Calculated properties

CaCuAs (No. 129); HSE06; computed band gap 0.4 eV
Tl$_{4}$C$_{2}$SeS$_{5}$ (No. 5); r2SCAN; volume 26 Å³ per atom